[PBEsol] Ni9Pd2Co in P4/mmm, No. 123: density of states within about 0.4 eV of the Fermi energy = 1.423 states/eV per atom, electron spin polarization in an energy window around EF = -63.56 %, largest local spin magnetic moment μ_spin = 1.831 μB
[SG4] K2LaRuO6 in Fm-3m, Rb substituting for K, 1 in 6: density of states within about 0.4 eV of the Fermi energy = 0.479 states/eV per atom
[HSE06] Mo11W in Immm, No. 71, point defect V_Mo[0] (site 5 of 5), 24 atoms/cell: density of states within about 0.4 eV of the Fermi energy = 0.519 states/eV per atom
[PBEsol] Al7Ti6 in R-3m, No. 166, point defect V_Al[0] (6-fold site), 52 atoms/cell: density of states within about 0.4 eV of the Fermi energy = 0.719 states/eV per atom
[r2SCAN] V2Zr2C3N in C2/m, No. 12: density of states within about 0.4 eV of the Fermi energy = 0.396 states/eV per atom
[SCAN+rVV10] W2Ta2S7Te in P3m1, No. 156: density of states within about 0.4 eV of the Fermi energy = 0.350 states/eV per atom
[r2SCAN] Zn3Au2Ni3 in P-4m2, No. 115, point defect Li_Au (next to 4 Ni and 8 Zn), Li doping level: 25% (remark: doubtful: the k-mesh, or the interpolation on it, may be too coarse): density of states within about 0.4 eV of the Fermi energy = 0.486 states/eV per atom
[r2SCAN+rVV10] 1T-titanium(IV) selenide in P-3m1, No. 164, point defect Re_Ti, Re doping level: 11.1%: density of states within about 0.4 eV of the Fermi energy = 0.286 states/eV per atom, electron spin polarization in an energy window around EF = -3.10 %
[r2SCAN] InTa3 in Pm-3n, No. 223, point defect Ag_In, 1 in every 8 substituted: density of states within about 0.4 eV of the Fermi energy = 1.142 states/eV per atom
[LDA] Mg3Au2Ag2 in C2/m: density of states within about 0.4 eV of the Fermi energy = 0.272 states/eV per atom
[OFR2] AlW3Mo2 in Cm, No. 8: density of states within about 0.4 eV of the Fermi energy = 0.549 states/eV per atom, ΔE_mix vs. C2/m Mo5Al and C2/m W5Al = -13.49 meV per atom
[rev-vdW-DF2] Pt2TaSe4STe in Cm, No. 8: density of states within about 0.4 eV of the Fermi energy = 0.383 states/eV per atom, ΔE_mix vs. Cm TaPt2Se5Te and Cm TaPt2S5Te = 2.735 meV per atom